Q: What does r2SCAN+rVV10 give for Rb2PdBr3Cl [Amm2]?
A: The volume is 35 Å³/atom.

Q: What does DFT-r2SCAN give for La2MgSiO6 [R-3]?
A: The volume is 11 Å³/atom.